Within hybrid DFT (HSE06), the point defect Ge_Zr in monoclinic zirconium(IV) oxide [P2_1/c] (charge +1, spin 1/2, about C1 symmetry, nucleus: Zr with 7 O at 2.02 to 2.29 Å, 2.14 Å from the atom with the most spin) (remark: the isotropic part is numerically unsure by about 3 MHz; the isotropic part lacks core polarization) is found to have a ⁹¹Zr principal hyperfine coupling constant of smallest magnitude of 11.4 MHz, an A(⁹¹Zr) principal value (middle in magnitude) of 12.6 MHz and a ⁹¹Zr principal hyperfine coupling constant of largest magnitude of 13.5 MHz. The point defect Fe_i in baddeleyite-type hafnium(IV) oxide (at the lowest point of the migration energy curve) was studied in hybrid DFT (HSE06) (remark: the supercell may bias an open shell's anisotropy; not checked against measurements), where its algebraically smallest eigenvalue of P_ij, the elastic dipole tensor, in the 0 charge state (positive if the crystal expands) equals 1.7 eV, its P_2 (q = 0), elastic dipole tensor eigenvalue with P_1 ≤ P_2 ≤ P_3 (positive for expansion) equals 7.6 eV and its largest principal value of the elastic dipole tensor in charge state 0 (positive for lattice expansion) equals 15.8 eV. The band of the antisymmetric C-H stretch of CH3 bonded to Si (6 modes per cell) at the reacting site after the step N-H* + SiMe3(NMe2) → N-SiMe3* + HNMe2 on Si(100)-(2×1) surface made up of H–Si–Si–NH2 dimers with all NH2 groups on one side of the row (in-plane cell area of 1.2 nm²) was studied in r2SCAN+rVV10 (remark: not checked against measurements; this method's intensities are noisy on Si and Ge, and weak ones by twofold or more; the product may have lower forms), where its I_IR per cell (E ⊥ surface) equals 20 km/mol. interstitial H near the interface of amorphous SiO2 on amorphous InGaZnO4 (model 2) (2.0 Å into the amorphous SiO2 from interface 2, bonded to 1 O at charge +1, bonded to 1 Ga + 1 In at charge -1) was studied in hybrid DFT (HSE06) (remark: one site in one model; one charge is only metastable; its depth differs with its charge; this method missed its lab check), where its ε(+1/-1) − E_VBM, a-InGaZnO4 equals 3.44 eV, its E_c − E(+1/-1), amorphous InGaZnO4 equals -0.82 eV, its ε(+1/-1) − E_VBM, a-SiO2 equals 4.28 eV and its E_c − E(+1/-1), amorphous SiO2 equals 3.19 eV. the homogeneous gas-phase protolytic reaction between IrF6 and HI producing IrF5I and HF was studied in ωB97X-D3(BJ), where its distance between the Ir and F atoms of the reacting bond in the first reactant equals 1.83 Å, its Mayer bond order in reactant 1 of the Ir–F bond involved in the reaction equals 0.96, its Ir partial charge in the first reactant (Hirshfeld scheme) equals 0.87 e, its bond distance d(H–I) (reactant 2, reacting bond) equals 1.61 Å and its MBO of the reacting H–I bond in reactant 2 equals 0.99. an isolated Mo adatom on Ta(110) with 25% Pt in the top layer was studied in r2SCAN+rVV10 (remark: the added element's arrangement is assumed), where its nearest Ta neighbor distance at the minimum-energy binding site equals 2.46 Å, its adsorption height at the most stable site, measured from the clean surface's topmost atom equals 1.35 Å, its q_Bader at the most stable adsorption site equals -0.27 e and its abs(μ_spin) on the adatom (Hirshfeld, lowest site) equals 0.00 μB. Within r2SCAN + T-matrix and Boltzmann transport, the point defect H_i in diamond-cubic germanium (defects of charge -1 at 1 × 10²⁰ cm⁻³, no scattering by free electrons or holes) (remark: this method missed its lab check on dopants that give free carriers) is found to have a phonon thermal conductivity at 300 K including only the defect's force-constant perturbation and not its mass of 44.4 W/(m K). the gas-phase ligand exchange WF6 + SiCl4 → WClF5 + SiCl3F was studied in r2SCAN-D4//ωB97X-D3(BJ) (remark: not checked against measurements), where its ΔH_rxn at 298 K equals -15.5 kJ/mol. Co4SnSb12 [Im-3] (r2SCAN structure) was studied in LAK + Boltzmann transport with a constant mean free path (remark: the same calculation in r2SCAN missed its lab check), where its low-field ordinary Hall constant at 295 K (positive if hole-like) equals -4.04 ×10⁻¹⁰ m³/C. the Σ5 (210)[001] symmetric tilt grain boundary in fcc Ir (pulled along its normal at 0 K with the lateral lattice held, 30-site bicrystal 3.9 Å across at its narrowest with boundaries 13 Å apart, 450 eV cutoff, strain counted from the clean bicrystal's length) was studied in DFT (r2SCAN) (remark: a rearranged structure's, as it gave way in part first, so it may depend much on the loading steps), where its distance between the Ir-Ir neighbours that the load stretches most (at the highest stress) equals 3.95 Å, its radius of the largest void, to the nearest nucleus (at the highest stress) equals 2.1 Å and its largest lateral slip between neighbouring atoms (at the highest stress) equals 1.1 Å. isobutene adsorbed on α-cristobalite SiO2(101) with 4.9 single silanols per nm² (undissociated, 0.61 molecules/nm²) was studied in r2SCAN+rVV10, where its shortest non-bonded adsorbate C to surface H distance equals 2.11 Å. 4H-SiC (space group P6₃mc) in which N replaces 2.78% of the C atoms (1.3×10²¹ cm⁻³) (periodically repeated neutral dopants, h site coordinated by 4 Si, r2SCAN lattice constants of the pristine host, site symmetry 3m, no SOC) was studied in HSE06 on r2SCAN geometries (remark: not checked against measurements; another form is close in energy, and other methods may prefer it), where its doped-to-undoped band velocity ratio at the Fermi surface, corrected for supercell band folding equals 0.97, its spectral weight of the band crossing E_F after unfolding equals 93 %, its nitrogen admixture in the band at the Fermi energy equals 2.3 % and its site-projected band weight at the Fermi surface (replaced atom, before doping) equals 0.7 %.